At the r2SCAN+rVV10 level, Np2BiRb3Te6 [C2/m] shows a distance to the next valence band of its spin of 0.05 eV.

According to r2SCAN, Pb2AgNaCl6 [R3] has a r2SCAN gap without the coupling of 3.81 eV.

According to r2SCAN+rVV10, UPr2Ba3As6 [C2/m] has a hole mass (at 8° from the normal to the bc plane) of 0.89 m_e, a hole mass (at 8° from c) of 1.1 m_e and a hole mass (along b) of 1.4 m_e.

According to r2SCAN, Li4CrSbPo2O12 [P1] has a mean Bader basin volume (Li) of 3.0 Å³, a mean Bader basin volume (Cr) of 6.3 Å³, a mean Bader basin volume (Sb) of 9.2 Å³, a mean Bader basin volume (Po) of 15.3 Å³ and a mean Bader basin volume (O) of 13.8 Å³.

According to r2SCAN, Nb14AgO36 [Immm] has a mean Bader basin volume (Ag) of 21.6 Å³, a mean Bader basin volume (Nb) of 9.4 Å³ and a mean Bader basin volume (O) of 15.2 Å³.

At the r2SCAN level, Al3PdRhNiZr3 [P-6] (remark: metallic, and in good metals electrons carry most of the heat) shows an electronic thermal conductivity by Wiedemann Franz at 300 K of 17 W/(m K), a bulk over shear modulus of 2.34, a longitudinal sound speed of 5.90 km/s, a transverse sound speed of 3.08 km/s, a mean sound speed of 3.44 km/s, a Debye temperature of 399 K and a minimum lattice thermal conductivity of 1.0 W/(m K).

According to r2SCAN, Pt2RhFe [Cmmm] has a sizes of spin moments (with spin-orbit coupling, Fe) of 3.42 μB, a sizes of spin moments (with spin-orbit coupling, Rh) of 0.54 μB, a sizes of spin moments (with spin-orbit coupling, Pt) of 0.34 μB and a net spin moment (with spin-orbit coupling) of 4.50 μB per formula unit.

At the r2SCAN level, WV [Pm-3m] shows a permittivity at 633 nm (ε1) of 2.5 and a permittivity at 633 nm (ε2) of 25.

At the r2SCAN level, Ni7Si [Fm-3m] (remark: metallic, and in good metals electrons carry most of the heat) shows a bulk over shear modulus of 2.14, a longitudinal sound speed of 6.47 km/s, a transverse sound speed of 3.47 km/s, a mean sound speed of 3.88 km/s, a Debye temperature of 527 K and a minimum lattice thermal conductivity of 1.6 W/(m K).

At the r2SCAN+U level, Sr3Co2RuO9 [P1] shows a states at the Fermi level of 0.39 per eV per atom.

At the r2SCAN level, LaZn2GeN [Cmcm] shows an elastic constant (C44) of 68.3 GPa, an elastic constant (C55) of 36.5 GPa and an elastic constant (C66) of 38.6 GPa.

According to r2SCAN, Ir-193 Mossbauer data on Pd2IrMg3La3 [P-62m] has an isomer shift against Ir metal (Ir) of 1.61 mm/s.

According to r2SCAN+U, NiP2O7 [P-1] has a field gradient Vzz (Ni) of -1.90 ×10²¹ V/m², a field gradient's asymmetry (Ni) of 0.40, a quadrupole coupling size (Ni) of 7.43 MHz and a highest NQR line (Ni) of 3.81 MHz.

According to r2SCAN+rVV10, YLaSb [P4/nmm] has a mean Bader basin volume (La) of 27.6 Å³, a mean Bader basin volume (Y) of 22.2 Å³ and a mean Bader basin volume (Sb) of 42.3 Å³.

At the r2SCAN+rVV10 level, C10H8Br2CdCl2N2 [P21/c] shows an elastic constant (C44) of 9.5 GPa, an elastic constant (C55) of 6.1 GPa, an elastic constant (C66) of 3.8 GPa, an elastic constant (C15) of -0.4 GPa, an elastic constant (C25) of 4.8 GPa and an elastic constant (C35) of 3.0 GPa.

At the r2SCAN level, InNi5Eu [R-3m] shows a bulk modulus of 128 GPa.

At the r2SCAN level, Mg3Ca4H14 [P-62m] shows an energy above hull of 1 meV/atom, a cohesive energy of 2.70 eV/atom and a density of 1.79 g/cm³.

According to r2SCAN+rVV10, Sn2CuMgAs4 [I-4] has an elastic constant (C11) of 75.5 GPa, an elastic constant (C12) of 54.0 GPa, an elastic constant (C13) of 53.8 GPa, an elastic constant (C33) of 79.3 GPa, an elastic constant (C44) of 24.5 GPa and an elastic constant (C66) of 25.4 GPa.

At the r2SCAN level, In3Ti2Zr4C3 [C2/c] shows a mean Bader basin volume (Zr) of 14.3 Å³, a mean Bader basin volume (Ti) of 10.8 Å³, a mean Bader basin volume (In) of 28.1 Å³ and a mean Bader basin volume (C) of 14.6 Å³.

At the HSE06 level, NaMnPuCl6 [P-31c] shows a sizes of the largest moments within atomic spheres (Pu) of 4.71 μB and a sizes of the largest moments within atomic spheres (Mn) of 4.50 μB.

At the r2SCAN level, Ag3NiSc4 [P4/mmm] shows a wavelength (dip in reflectance) of 540 nm and a reflectance (dip in reflectance) of 34 %.

According to HSE06, KB3H8 [Cmcm] has a calculated band gap of 7.00 eV.

According to r2SCAN+rVV10, C13H13Br3O3 [P-1] has an electrons per atom (filled shells, Br 4p) of 5.0 and a band centre from the valence band top (filled shells, Br 4p) of -1.93 eV.

According to r2SCAN+rVV10, Cs2KSn2Cl7 [I4/mmm] has a distance to the next valence band of 0.33 eV.